AMSET without the carriers' screening of phonons (r²SCAN's bands fitted to HSE06's, with spin-orbit coupling) gives tetragonal CuBe$_2$GaTe$_4$ (I$\bar{4}$) (temperature: 300, bands: hse06, carriers: holes, doping: 19) an AMSET-predicted Seebeck coefficient α at n$_h$ = 10¹⁹ cm⁻³ and T = 300 K of 250 μV/K, a p-type PF_max (AMSET, 300 K) of 13.7 μW/(cm K²), a (S²σ)_max for hole doping along the highest-PF axis (AMSET, T = 300 K) of 13.8 μW/(cm K²), an AMSET peak σS² along the most favorable axis divided by σS² along the least favorable axis at equal p-type doping and 300 K of 1.0 and a peak p-type ZT at 300 K with an assumed lattice thermal conductivity of 0.33. AMSET without the carriers' screening of phonons (r²SCAN's bands fitted to HSE06's, with spin-orbit coupling) gives triclinic Cu$_2$ZnSiSe$_2$S$_2$ (P1) (temperature: 300, bands: hse06, carriers: holes, doping: 19) an AMSET-predicted Seebeck coefficient α at n$_h$ = 10¹⁹ cm⁻³ and T = 300 K of 291 μV/K, a p-type PF_max (AMSET, 300 K) of 9.0 μW/(cm K²), a (S²σ)_max for hole doping along the highest-PF axis (AMSET, T = 300 K) of 11.8 μW/(cm K²), an AMSET peak σS² along the most favorable axis divided by σS² along the least favorable axis at equal p-type doping and 300 K of 1.5 and a peak p-type ZT at 300 K with an assumed lattice thermal conductivity of 0.18. AMSET (r²SCAN's bands fitted to HSE06's, with spin-orbit coupling) gives orthorhombic HgZn$_2$Se$_3$ (Imm2) (temperature: 300, bands: hse06, carriers: holes, doping: 19) an AMSET-predicted Seebeck coefficient α at n$_h$ = 10¹⁹ cm⁻³ and T = 300 K of 247 μV/K, a p-type PF_max (AMSET, 300 K) of 15.1 μW/(cm K²), a (S²σ)_max for hole doping along the highest-PF axis (AMSET, T = 300 K) of 18.7 μW/(cm K²), an AMSET peak σS² along the most favorable axis divided by σS² along the least favorable axis at equal p-type doping and 300 K of 1.4 and a peak p-type ZT at 300 K with an assumed lattice thermal conductivity of 0.27. AMSET without the carriers' screening of phonons (r²SCAN's bands fitted to HSE06's, with spin-orbit coupling) gives monoclinic ZnGeAsP (Cc) (temperature: 300, bands: hse06, carriers: holes, doping: 19) an AMSET-predicted Seebeck coefficient α at n$_h$ = 10¹⁹ cm⁻³ and T = 300 K of 229 μV/K, a p-type PF_max (AMSET, 300 K) of 23.0 μW/(cm K²), a (S²σ)_max for hole doping along the highest-PF axis (AMSET, T = 300 K) of 25.3 μW/(cm K²), an AMSET peak σS² along the most favorable axis divided by σS² along the least favorable axis at equal p-type doping and 300 K of 1.2 and a peak p-type ZT at 300 K with an assumed lattice thermal conductivity of 0.39.